Computed values

Task: estimate the rVV10 result for GeBiTe3 (P21/m, No. 11).
Answer: DOS within ~0.2 eV of EF 0.613 states/eV per atom